DFT results

* HoMgCu2Zn2 (Imm2): PBEsol crystallographic density D<sub>x</sub> 7.84 g/cm³, Fermi-level density of states 0.41 per eV per atom
* Li2SeCl6 (P42/mnm): r2SCAN+rVV10 crystallographic density D<sub>x</sub> 2.64 g/cm³, energy relative to competing phases 62 meV atom⁻¹, atomization energy per atom 2.71 eV/atom
* Sr2CoH5 (P4/nmm): r2SCAN crystallographic density D<sub>x</sub> 3.88 g/cm³, energy relative to competing phases 37 meV atom⁻¹, atomization energy per atom 3.03 eV/atom
* K<sub>2</sub>Ni<sub>2</sub>PtO<sub>6</sub> (R3, rhombohedral): r2SCAN crystallographic density D<sub>x</sub> 5.65 g/cm³, atomization energy per atom 4.26 eV/atom
* Al<sub>2</sub>VO<sub>4</sub> (Cmmm, orthorhombic): r2SCAN+U crystallographic density D<sub>x</sub> 4.34 g/cm³, energy relative to competing phases 507 meV atom⁻¹, Fermi-level density of states 0.01 per eV per atom
* Na<sub>2</sub>CaS<sub>2</sub> (Pbcn, orthorhombic): r2SCAN+rVV10 crystallographic density D<sub>x</sub> 2.00 g/cm³, energy relative to competing phases 153 meV atom⁻¹, atomization energy per atom 3.73 eV/atom
* ferroelectric RDP (RbH<sub>2</sub>PO<sub>4</sub>): r2SCAN crystallographic density D<sub>x</sub> 2.85 g/cm³, energy relative to competing phases -22 meV atom⁻¹, atomization energy per atom 4.48 eV/atom; vs lab value: RbH2PO4 (tetragonal, I-42d): density = 2.8 g/cm³ (single crystal, 298 K)
* Gd4AuO4N (P-3m1): r2SCAN crystallographic density D<sub>x</sub> 8.93 g/cm³, energy relative to competing phases 135 meV atom⁻¹, atomization energy per atom 6.36 eV/atom
* LiHfPtZn (F-43m, cubic): r2SCAN crystallographic density D<sub>x</sub> 11.90 g/cm³, energy relative to competing phases 69 meV atom⁻¹, atomization energy per atom 4.42 eV/atom, Fermi-level density of states 0.93 per eV per atom
* Li<sub>8</sub>Ba<sub>2</sub>Cd<sub>9</sub> (R-3m, rhombohedral): r2SCAN crystallographic density D<sub>x</sub> 4.94 g/cm³, energy relative to competing phases 41 meV atom⁻¹, atomization energy per atom 1.61 eV/atom, Fermi-level density of states 0.49 per eV per atom
* RbCuAlF<sub>6</sub> (P4mm, tetragonal): r2SCAN crystallographic density D<sub>x</sub> 3.84 g/cm³, energy relative to competing phases 72 meV atom⁻¹, atomization energy per atom 4.49 eV/atom
* PbAs<sub>2</sub>O<sub>6</sub> (P-31m, trigonal): r2SCAN+rVV10 crystallographic density D<sub>x</sub> 6.64 g/cm³, energy relative to competing phases -75 meV atom⁻¹, atomization energy per atom 4.38 eV/atom; vs lab value: density = 6.42 g/cm³ (288 K)
* Cr<sub>2</sub>O<sub>3</sub> (R-3c, rhombohedral): r2SCAN crystallographic density D<sub>x</sub> 5.24 g/cm³, energy relative to competing phases -129 meV atom⁻¹, atomization energy per atom 5.53 eV/atom; vs lab value: density = 5.21 g/cm³ (specific gravity), cohesive energy = 5.57 eV per atom (rhombohedral, atomization enthalpy at 298 K, thermochemical cycle)
* BiMnRuO6 (P312): r2SCAN crystallographic density D<sub>x</sub> 6.99 g/cm³, atomization energy per atom 4.70 eV/atom
* Tl<sub>2</sub>HgGeSe<sub>4</sub> (I-42m, tetragonal): r2SCAN crystallographic density D<sub>x</sub> 7.39 g/cm³, energy relative to competing phases -5 meV atom⁻¹, atomization energy per atom 2.74 eV/atom; vs lab value: density = 7.716 g/cm³ (tetragonal, calculated from X-ray cell)
* LiF·H<sub>2</sub>O (P2, monoclinic): r2SCAN+rVV10 crystallographic density D<sub>x</sub> 1.91 g/cm³, atomization energy per atom 3.87 eV/atom